With r²SCAN+rVV10, we obtain for a free-standing (101) slab of tetragonal (P42/nmc) Hf0.5Zr0.5O2 with 5 cation layers (indices based on a 3.6 × 3.6 × 5.2 Å unit cell, layered Hf/Zr ordering, 1 adsorbed HF per face, 45 Å² surface cell) (remark: not checked against measurements) a surface stress along the cell's 7.16 Å edge (positive if tensile) of 2.02 N/m, a surface stress perpendicular to the cell's 7.16 Å edge (positive if tensile) of 3.32 N/m and a magnitude of the shear surface stress along the cell's 7.16 Å edge of 0.20 N/m.